formula & system & method & spin density integrated over the atom's Voronoi cell [electrons] \\
\hline
Si & carbon interstitial next to substitutional antimony, charge 0, spin 1/2, about Cs symmetry, nucleus: Si with 4 Si at 2.33 to 2.36 Å, 3.71 Å from the atom with the most spin, mean of 2 alike & DD-PBE0 on HSE06 geometries & 0.028 \\